r²SCAN on HSE06 geometries predicts that the point defect Co_Ga in InGaZnO4 (P2/m, #10) (Ga and Zn ordered in rows, charge +1, spin 3/2, about Cs symmetry, nucleus: Ga with 5 O at 1.86 to 2.14 Å, 3.32 Å from the atom with the most spin, mean of 2 alike) (remark: the ground state is unsure; the isotropic part lacks core polarization; in a test radical the isotropic part was over 25% off the all-electron value) has an A_iso(⁶⁹Ga) of 5.73 MHz and an axial hyperfine coupling constant b of ⁶⁹Ga (with A∥ = a + 2b) of 1.29 MHz.
PBEsol on HSE06 geometries gives the point defect Co_Ga in GaN (charge -1, spin 3/2, about C3v symmetry, nucleus: Ga with 4 N at 1.94 to 1.95 Å, 5.17 Å from the atom with the most spin) (remark: the isotropic part lacks core polarization) an A_iso(⁶⁹Ga) of 1.90 MHz and an axial hyperfine coupling constant b of ⁶⁹Ga (with A∥ = a + 2b) of 0.22 MHz.